First-principles data

La3BeVS7 in P63 by r2SCAN => first-neighbor distance r(Be–S) 2.10 Å, first-neighbor distance r(V–S) 2.44 Å, first-neighbor distance r(La–S) 2.80 Å